Computed values

Compound & Symmetry & Case & Theory & Remark & Highest-frequency Γ mode without LO–TO splitting [cm-1] \\
\hline
AgSnSb & F-43m & +2.25% uniaxial strain along [001] & LDA & without LO-TO splitting & 117 \\
ordered In$_{0.5}$Ga$_{0.5}$As$_{0.25}$P$_{0.5}$Sb$_{0.25}$ & P2 & at 1.5 GPa & r2SCAN & without LO-TO splitting & 323 \\
BaAuSn & P6$_3$/mmc & +0.75% biaxial strain in the (11-20) plane & PBEsol & without LO-TO splitting & 155 \\
CuCNSe & P63mc & on the lattice of CuCNS & r2SCAN & without LO-TO splitting & 2255 \\
Fe$_3$AlNi$_2$ & P3m1 & - & PBEsol & doubtful; without LO-TO splitting & 393 \\
Ga$_2$Al$_2$P$_3$Bi & P3m1 & - & GFN1-xTB (tight binding) & without LO-TO splitting & 338 \\
ordered In$_2$Sb$_{0.5}$P$_{0.5}$Bi & I$\bar{4}$ & +3% biaxial strain in the (001) plane & BLYP & without LO-TO splitting & 233 \\
Mg3LaAl8 & P3m1 & - & PBEsol & without LO-TO splitting & 392 \\
GaSb$_3$Se$_3$Te$_3$ & Pm & on the lattice of InSb3Se3Te3 & rVV10 & without LO-TO splitting & 188 \\
Fe3NiCo2 & Cmmm & on the lattice of Fe3PtCo2 & PET-OMat-S (machine-learned potential) & without LO-TO splitting & 241 \\
TiNbMo2O6 & R3 & - & r2SCAN & without LO-TO splitting & 610 \\
CsCaP & P4/nmm & +1% biaxial strain in the (001) plane, other dimensions held & r²SCAN+D4 & without LO-TO splitting & 240 \\